| crystal | system | functional | remark | E_seg, 9th → 1st (outermost) layer (negative if favorable) [eV] | second-layer (first subsurface layer) segregation energy, referenced to the ninth layer, negative if favourable [eV] | energy change on moving the atom from the ninth to the third layer, between dimer rows [eV] | segregation energy from layer 9 to layer 3 (beneath a dimer row), negative if favorable [eV] | segregation energy from layer 9 to layer 4 (between dimer rows), negative if favorable [eV] | E_seg, 9th → 4th layer, under a dimer row (negative if favorable) [eV] |
|---|---|---|---|---|---|---|---|---|---|
| bromine-terminated Si(001)-2×1 surface | neutral Ga atom on Si's site, 2.36 nm² surface cell | rev-vdW-DF2//r2SCAN+rVV10 | r2SCAN+rVV10 missed its lab check | -0.24 | -0.04 | -0.16 | 0.09 | -0.11 | 0.08 |